DFT results

Crystal, Symmetry, System, Functional, Remark, Result
Ca2MnS3, P-3m1, -, r2SCAN, not the ground state, hole eff. mass (directional harmonic avg.) 0.590 m0; arithmetic mean of the Voigt and Reuss shear moduli 39.84 GPa; Young's modulus E in the Hill approximation 100.2 GPa; C11 119.5 GPa; C12 45.07 GPa; C13 42.66 GPa
Al1 Br1 I2, P-1, at 2 gigapascals, r²SCAN+D3(BJ), -, cell volume per atom 34 A^3/atom